Simulation summary

Crystal; Space group; Case; Functional; Remark; Result
Zr; P63/mmc; interstitial N, most stable site, N next to 6 Zr, N taken from NH3 with release of H2; RPBE on rescaled r2SCAN geometries; the same calculation in r2SCAN missed its lab check on heats of solution; "solution energy (without zero-point energy) -2.52 eV; solution energy (with zero-point energy from r2SCAN) -2.94 eV"
a-Al₂O₃ with a surface OH coverage of 7.2 per nm²; -; "reaction [C2H5O]* + Mo(cht)(CO)3 → [C2H5O]Mo(cht)(CO)2* + CO (Mo(cht)(CO)3 = tricarbonyl(cycloheptatriene)molybdenum) at a full inhibitor layer of ethanol (bound by EtOH + OH* → C2H5O* + H2O; 5.4 per nm²), less one molecule per cell,, in-plane cell area 1.11 nm²"; HSE06-D3(BJ)//r2SCAN+rVV10; "not checked against measurements; one patch of a glass that a learned potential made; the slab has a lower form"; "reaction energy (from the separated reactants to the adsorbed products) 0.29 eV; reaction energy (from the separated reactants to the separated products) 0.31 eV"
slab model of the orthorhombic Pca21 HfO₂ (001) surface (free-standing, 6 cation layers); -; [001] polar axis, 1×2 in-plane supercell, 1 extra O²⁻ on the positive surface and 1 missing from the negative surface per 52 Å²; one-shot HSE06 on r2SCAN+rVV10 orbitals and geometries; "this method missed its lab check; the k-mesh can miss a band edge"; "ionisation energy (from the bulk band edge, polarization's positive face) 8.39 eV; ionisation energy (from the bulk band edge, polarization's negative face) 8.91 eV"
slab model of the orthorhombic Pca21 Hf₀.₅Zr₀.₅O₂ (011) surface (free-standing, 8 cation layers); -; c-axis polarization, alternating hafnium and zirconium planes, NH₃ uptake of 1 per 37 Å² per side; one-shot HSE06 on r2SCAN+rVV10 orbitals and geometries; "this method missed its lab check; it may have no barrier to the lower form; sensitive to the arrangement of H; only metastable; the k-mesh can miss a band edge"; "ionisation energy (from the bulk band edge, polarization's positive face) 6.29 eV; ionisation energy (from the bulk band edge, polarization's negative face) 8.37 eV"